Calculated properties

We ran GGA-PBEsol on Hf4 In1 Mg1 N2 (space group P-6m2) and found that its lowest zone-centre optic mode frequency (negative when imaginary) is 44.86 cm-1, its phonon contribution to the basal-plane electrical resistivity at room temperature is 39.90 μΩ·cm, its phonon-limited resistivity along the c axis at room temperature is 67.84 μΩ·cm, its total EPC strength λ is 0.362 and its electron mean free path at room temperature is 5.676 nm.